Simulation summary

| formula | symmetry | case | method | remark | result |
|---|---|---|---|---|---|
| BiInO4 | P2/c | - | M06-2X | - | calculated E_LUMO − E_HOMO 4.317 eV |
| SnTe3 | P4/mmm | (110) facet, 15.7 Å film | HSE06 | doubtful | D(E) averaged from about 0.2 eV below to about 0.2 eV above EF 0.295 states/eV per atom |
| CuY3GeS7 | P6_3 | arsenic dopant on a sulfur site (site 3 of 3), 1 in 14 | HSE06 | - | lattice constant a 9.836 Å; cell length c 5.846 Å; ⟨dNN⟩ at the dopant site 2.331 Å; ΔV_atom/V_atom 1.234 % |
| SnAu5 | R32 | rhenium dopant on a tin site, 1 in 4 | r2SCAN | doubtful | substitutional energy 2.92 eV |